surface reaction BHF_ads → BF_ads + H_ads on single-crystal Mo(321) by optB88-vdW//rev-vdW-DF2 (remark: not checked against measurements) → reaction energy with each species adsorbed separately -0.40 eV
clean Ru(0001), reaction Hf(NMe2)4 → Hf(NMe2)3* + NMe2* (Hf(NMe2)4 = tetrakis(dimethylamido)hafnium) at a full inhibitor layer of acetylacetone (enol) (bound by Hacac → C5H7O2* + ½ H2; 2.5 per nm²), less one molecule per cell,, lateral cell area: 1.57 nm² by optB88-vdW//r2SCAN+rVV10 (remark: not checked against measurements; other bonds change too; the inhibitors move aside, over an unknown barrier) → energy change of reaction from isolated reactants to adsorbed products 0.04 eV
surface reaction CHC(O)CF2O_ads → CHC(CF2)O_ads + O_ads on single-crystal Cu(111) by rev-vdW-DF2 (remark: not checked against measurements) → reaction energy with each species adsorbed separately 1.33 eV
α-cristobalite SiO2(101) surface with a single-silanol density of 4.9 nm⁻², reaction O-Hf(NEtMe)3* + AcOH → O-Hf(NEtMe)2(OAc)* + HNEtMe (co-reactant's ligand exchange; following O-H* + Hf(NEtMe)4 → O-Hf(NEtMe)3* + HNEtMe; the grafted Hf is bonded to one O and one OH of the surface), 1.63 nm² slab cell by r2SCAN+rVV10 (remark: not checked against measurements; other bonds change too) → reaction energy after desorption of the gaseous product, relative to the separated reactants -1.97 eV, reaction energy from separated reactants to adsorbed products, before desorption -1.71 eV
clean W(110), reaction HfCp2Me2 → Hf(C5H5)2Me* + Me* (HfCp2Me2 = bis(cyclopentadienyl)dimethylhafnium) at a full inhibitor layer of aniline (bound by aniline → C6H6N* + ½ H2; 2.0 per nm²), less one molecule per cell,, lateral cell area: 1.48 nm² by optB88-vdW//r2SCAN+rVV10 (remark: not checked against measurements) → energy change of reaction from isolated reactants to adsorbed products -0.69 eV
clean Rh(111), reaction SiH4 → SiH3* + H* (dissociative adsorption), 0.99 nm² slab cell by RPBE//r2SCAN+rVV10 (remark: not checked against measurements; its electronic state is in doubt; other bonds change too; r2SCAN+rVV10's magnetism here may be an artefact) → reaction energy relative to the separated reactants -2.47 eV
dissociation of adsorbed N₂H₄ into 2 adsorbed NH₂ on Ir(111) at a F precoverage of 13.6 nm⁻², 1.03 nm² cell by rev-vdW-DF2 (remark: not checked against measurements) → reaction energy with each species adsorbed separately 0.14 eV